Computed values

Compound	Symmetry	System	Method	Remark	Result
MgNiMn3O8	R-3m	temperature: 300, mass of: Ni, mass: 200.0	Boltzmann equation in the hybrid HSE06, with Ni's mass set to 200	without scattering by spins	lattice thermal conductivity along b at 300 K by the Boltzmann equation in HSE06, with one element's mass changed 16.29 W/(m K); lattice thermal conductivity along c at 300 K by the Boltzmann equation in HSE06, with one element's mass changed 8.58 W/(m K)
ilmenite-type MnGeO3	R-3	temperature: 300, mass of: Ge, mass: 47.9	Boltzmann equation in the hybrid HSE06, with Ge's mass set to 47.9	without scattering by spins	lattice thermal conductivity along b at 300 K by the Boltzmann equation in HSE06, with one element's mass changed 11.28 W/(m K); lattice thermal conductivity along c at 300 K by the Boltzmann equation in HSE06, with one element's mass changed 8.02 W/(m K)
BaY2NiO5	Immm	temperature: 300, mass of: Ba, mass: 24.0	Boltzmann equation in the hybrid HSE06, with Ba's mass set to 24	without scattering by spins	lattice thermal conductivity along b at 300 K by the Boltzmann equation in HSE06, with one element's mass changed 3.17 W/(m K); lattice thermal conductivity along c at 300 K by the Boltzmann equation in HSE06, with one element's mass changed 3.02 W/(m K)
Ag2CuCoO4	P2/m	temperature: 300, mass of: Cu, mass: 197.0	Boltzmann equation in the hybrid HSE06, with Cu's mass set to 197	without scattering by spins, k-mesh untested	lattice thermal conductivity along b at 300 K by the Boltzmann equation in HSE06, with one element's mass changed 37.95 W/(m K); lattice thermal conductivity along c at 300 K by the Boltzmann equation in HSE06, with one element's mass changed 32.20 W/(m K)
FeTi2O5	Cmcm	temperature: 300, mass of: Fe, mass: 88.9	Boltzmann equation in the hybrid HSE06, with Fe's mass set to 88.9	without scattering by spins	lattice thermal conductivity along b at 300 K by the Boltzmann equation in HSE06, with one element's mass changed 5.93 W/(m K); lattice thermal conductivity along c at 300 K by the Boltzmann equation in HSE06, with one element's mass changed 6.29 W/(m K)
Sr2Cu3O5	Cmmm	temperature: 300, mass of: Sr, mass: 226.0	Boltzmann equation in the hybrid HSE06, with Sr's mass set to 226	without scattering by spins	lattice thermal conductivity along b at 300 K by the Boltzmann equation in HSE06, with one element's mass changed 4.96 W/(m K); lattice thermal conductivity along c at 300 K by the Boltzmann equation in HSE06, with one element's mass changed 3.89 W/(m K)
Sc7Au2Te2	Imm2	temperature: 300, mass of: Au, mass: 45.0	Boltzmann equation in the hybrid HSE06, with Au's mass set to 45	without scattering by electrons; metallic, and in good metals electrons carry most of the heat; the lattice part leaves out scattering by electrons, so may be too high	lattice thermal conductivity along b at 300 K by the Boltzmann equation in HSE06, with one element's mass changed 2.36 W/(m K); lattice thermal conductivity along c at 300 K by the Boltzmann equation in HSE06, with one element's mass changed 1.93 W/(m K)
Gd2H4S	R-3m	temperature: 300, mass of: H, mass: 16.0	Boltzmann equation in the hybrid HSE06, with H's mass set to 16	without scattering by spins	lattice thermal conductivity along b at 300 K by the Boltzmann equation in HSE06, with one element's mass changed 6.23 W/(m K); lattice thermal conductivity along c at 300 K by the Boltzmann equation in HSE06, with one element's mass changed 5.29 W/(m K)
LaCoPO	P4/nmm	temperature: 300, mass of: O, mass: 64.0	Boltzmann equation in the hybrid HSE06, with O's mass set to 64	without scattering by electrons or spins, k-mesh untested; metallic, and in good metals electrons carry most of the heat; the lattice part leaves out scattering by electrons, so may be too high	lattice thermal conductivity along b at 300 K by the Boltzmann equation in HSE06, with one element's mass changed 19.70 W/(m K); lattice thermal conductivity along c at 300 K by the Boltzmann equation in HSE06, with one element's mass changed 4.77 W/(m K)
Hf2InN	P6_3/mmc	temperature: 300, mass of: N, mass: 56.0	Boltzmann equation in the hybrid HSE06, with N's mass set to 56	without scattering by electrons; metallic, and in good metals electrons carry most of the heat; the lattice part leaves out scattering by electrons, so may be too high	lattice thermal conductivity along b at 300 K by the Boltzmann equation in HSE06, with one element's mass changed 18.51 W/(m K); lattice thermal conductivity along c at 300 K by the Boltzmann equation in HSE06, with one element's mass changed 9.12 W/(m K)
CuCr2O4	I41/amd	temperature: 300, grain: 20, mass of: Cu, mass: 24.0	Boltzmann equation in the hybrid HSE06, with Cu's mass set to 24	without scattering by spins	lattice thermal conductivity along b at 300 K by the Boltzmann equation in HSE06, with one element's mass changed 10.60 W/(m K); lattice thermal conductivity along c at 300 K by the Boltzmann equation in HSE06, with one element's mass changed 7.66 W/(m K); mean lattice thermal conductivity in grains of 20 nm at 300 K by the Boltzmann equation in HSE06, with one element's mass changed 3.78 W/(m K)
spinel Fe2GeO4	-	temperature: 300, mass of: O, mass: 4.0	Boltzmann equation in the hybrid HSE06, with O's mass set to 4	without scattering by spins, k-mesh untested	lattice thermal conductivity along b at 300 K by the Boltzmann equation in HSE06, with one element's mass changed 19.78 W/(m K); lattice thermal conductivity along c at 300 K by the Boltzmann equation in HSE06, with one element's mass changed 17.63 W/(m K)